Within DFT-HSE06, interstitial H (charge 0; as H on metal; nearest metals Zn at 1.8 Å, Ga at 3.1 Å, Zn at 3.2 Å, In at 3.2 Å and In at 3.3 Å) in low-density non-crystalline InGaZnO4 (mass density 5.24 g/cm³) (remark: not checked against measurements; a learned potential made the glass) is found to have a ΔE vs. mean of neighbouring charge states (positive if this form is never stable, hydride at -1 only) of 1.87 eV.
Within HSE06-D3//r2SCAN+rVV10, ZnEt2 adsorbed on fluorinated α-Al2O3(1-102), with 8.2 terminal F and 8.2 bridging F per nm² (coverage 0.82 per nm², intact) (remark: not checked against measurements; the surface is metastable, as it has a lower form; at best metastable, as a reacted form is lower in r2SCAN+rVV10) is found to have an energy of adsorption, negative when adsorption is favorable of -0.50 eV.
the reaction 2 Ni(CO)4(g) + 3/2 [Al(CH3)3]2(g) → Ni2Al3(s) + 9/2 C2H6(g) + 8 CO(g) was studied in ωB97M-V with measured sublimation enthalpies and rev-vdW-DF2's formation energy of the solid (remark: this method missed its lab check), where its reaction enthalpy at 298 K equals -2.10 eV.
Within r2SCAN on HSE06 geometries, an Al–Cu defect pair (Al_{Hf}–Cu_{i}) in baddeleyite-type hafnium(IV) oxide (charge +1, spin 1/2, about C1 symmetry, nucleus: Hf with 7 O at 2.07 to 2.22 Å and 1 Cu at 2.69 Å, 2.69 Å from the atom with the most spin) (remark: hardly checked against measurements for such a metal; the isotropic part lacks core polarization) is found to have an A_iso(¹⁷⁷Hf) of -4.63 MHz and a ¹⁷⁷Hf dipolar HFC A_dip (A∥ = A_iso + 2A_dip) of -0.24 MHz.